1. GdGaO3 (space group R-3c): r2SCAN ρ 8.19 g/cc